Q: What does r2SCAN+rVV10 give for a Hf substitutional on Ti (HfTi) (next to 2 Ir and 6 Ru) in Ti$_6$Ru$_5$Ir in Immm (1 in 12)?
A: The D(E) averaged from about 0.4 eV below to about 0.4 eV above E$_F$ is 0.441 states/eV per atom.